Calculated properties

crystal & space group & method & result \\
\hline
potassium zinc tin telluride K2ZnSnTe4 & I-42m & r2SCAN+rVV10 & effective hole mass parallel to the ab plane 0.59 m₀; effective mass of holes in the c direction 1.0 m₀ \\
cesium rubidium beryllium arsenide CsRbBe2As2 & Cm & r2SCAN+rVV10 & hole effective mass along the b axis 0.15 m₀; hole mass 7° off the ab-plane normal 20 m₀ \\
Sr9As4S15 & R3m & r2SCAN+rVV10 & effective hole mass parallel to the ab plane 5.8 m₀; effective mass of holes in the c direction 2.1 m₀ \\
C16H12NiO12 & P-1 & r2SCAN+rVV10 & hole effective mass at 4 degrees from the direction perpendicular to the bc plane 40 m₀ \\
Fr2CaAt4 & I4/mmm & r2SCAN+rVV10 & effective hole mass parallel to the ab plane 4.5 m₀; effective mass of holes in the c direction 1.9 m₀ \\
rubidium magnesium chloride Rb3Mg2Cl7 & I4/mmm & r2SCAN+rVV10 & effective hole mass parallel to the ab plane 4.0 m₀; effective mass of holes in the c direction 12 m₀ \\
CsCdAsO4 & P21/m & r2SCAN & a-axis hole effective mass 7.2 m₀; hole effective mass along the b axis 11 m₀; hole effective mass perpendicular to the ab plane 30 m₀ \\
glaserite-type Tl2MoO4 & P-3m1 & r2SCAN & effective hole mass parallel to the ab plane 2.7 m₀; effective mass of holes in the c direction 1.5 m₀ \\
Na2SiN2 & Ibam & r2SCAN & effective mass of holes in the c direction 0.94 m₀; a-axis hole effective mass 3.2 m₀; hole effective mass along the b axis 33 m₀ \\
cesium lanthanum terbium selenide Cs3La2TbSe6 & C2/m & r2SCAN+rVV10 & a-axis hole effective mass 0.75 m₀; hole effective mass along the b axis 0.76 m₀; hole effective mass perpendicular to the ab plane 3.8 m₀ \\
antimony selenide & P21/c & r2SCAN+rVV10 & hole effective mass at 27° from the a axis 0.32 m₀; hole effective mass along the b axis 1.1 m₀; hole mass 26° off [101] 1.5 m₀ \\
C9H8F7NSi & P-1 & r2SCAN+rVV10 & hole effective mass at 4° from the a axis 8.7 m₀; effective mass of holes at 15° to the c-axis 30 m₀ \\
C4H2BrIN2 & Pnma & r2SCAN+rVV10 & effective mass of holes in the c direction 0.57 m₀; hole effective mass along the b axis 2.3 m₀; a-axis hole effective mass 4.4 m₀ \\
silver plutonium bromide Ag2PuBr8 & C2/m & r2SCAN+rVV10 & hole effective mass at 10 degrees from the direction perpendicular to the bc plane 0.92 m₀; effective mass of holes at 10° to the c-axis 3.1 m₀; hole effective mass along the b axis 4.8 m₀ \\
C18H12F4MnN2O6 & P-1 & r2SCAN+rVV10 & hole mass 6° off [01−1] 14 m₀; hole mass 14° off [111] 34 m₀ \\
ordered Cd0.75Zn0.25O & Pmn21 & r2SCAN & hole effective mass along the b axis 1.5 m₀; a-axis hole effective mass 1.5 m₀; effective mass of holes in the c direction 2.6 m₀ \\
Li5SbS4 & Immm & r2SCAN & a-axis hole effective mass 0.31 m₀; hole effective mass along the b axis 0.41 m₀ \\
Fr3VCl6·4H2O & Immm & r2SCAN+U & hole effective mass along the b axis 7.2 m₀; a-axis hole effective mass 12 m₀ \\
Na3LiNiTeO6 & C2 & r2SCAN+U & hole effective mass along the b axis 13 m₀; hole mass 3° off the ab-plane normal 20 m₀; hole effective mass at 3° from the a axis 40 m₀ \\
Cs3LaPu2S6 & C2/m & r2SCAN+rVV10 & hole effective mass at 2° from the a axis 6.5 m₀; hole effective mass along the b axis 18 m₀ \\
C14H26N4 & P-1 & r2SCAN+rVV10 & hole effective mass m_h* at 17° from [010] 5.0 m₀; hole mass 25° off [1−11] 6.5 m₀; hole mass 27° off [11−1] 14 m₀ \\
silver copper zirconium sulfide AgCuZrS3 & Cmcm & r2SCAN & a-axis hole effective mass 0.31 m₀; effective mass of holes in the c direction 1.1 m₀ \\
C12H8Eu2N4O14 & C2/c & r2SCAN+rVV10 & effective mass of holes at 2° to the c-axis 2.1 m₀; hole effective mass along the b axis 10 m₀; hole effective mass at 2 degrees from the direction perpendicular to the bc plane 18 m₀ \\
strontium magnesium copper arsenide Sr3Mg2Cu2As4 & P-3m1 & r2SCAN & effective hole mass parallel to the ab plane 0.21 m₀; effective mass of holes in the c direction 18 m₀ \\